DFT results

Calculations on Ho2 N4 U1 (space group #55) with r²SCAN yield an energy separation between the two highest valence bands of 0.29 eV.
With r²SCAN, we obtain for Sc4CuC2Sb (space group P-6m2) an ε$_2$^inter(0.5 eV) of 34, an ε$_2$^inter(0.75 eV) of 27, an ε$_2$^inter(1 eV) of 18, an ε$_2$^inter(1.25 eV) of 17, an ε$_2$^inter(1.5 eV) of 12 and an ε$_2$^inter(2 eV) of 15.